formula  space group  system  theory  remark  smallest-magnitude principal value of the ⁶⁹Ga hyperfine tensor [MHz]  intermediate-magnitude principal value of the ⁶⁹Ga hyperfine tensor [MHz]  gallium-69 hyperfine parameter along the principal axis of strongest coupling [MHz]
wurtzite GaN  P63mc  Mn on Ga's site next to a vacancy of Ga, charge +2, spin 5/2, about Cs symmetry, nucleus: Ga with 4 N at 1.92 to 2.00 Å, 3.17 Å from the atom with the most spin, mean of 2 alike  DFT-HSE06  a state with opposed spins is lower; the ground state is unsure; the isotropic part lacks core polarization  13.4  13.7  15.8